DFT results

compound	space group	system	functional	remark	result
scheelite-type lead tungstate	-	at 6 GPa	DFT (r2SCAN)	-	hole mass (harmonic mean over directions) 1.279 m_e
ordered AgCoAl0.5Ga0.5O3	No. 25	-1.2% biaxial strain in the (001) plane	DFT-PBE	not the ground state	density of states within about 0.4 eV of the Fermi level 0.345 states/eV per atom; spin polarisation near the Fermi level -89.13 %; largest spin moment on one atom 2.378 μB; energy relative to the unstrained cell 2.202 meV/atom; mean in-plane stress, positive in tension -2.498 GPa
AlNi2Mo	No. 225	-	DFT-PBE	without LO-TO splitting	top optical phonon 295 cm⁻¹
C15 yttrium dialuminide	-	-	DFT (r2SCAN)	-	density of states within about 0.2 eV of the Fermi level 0.529 states/eV per atom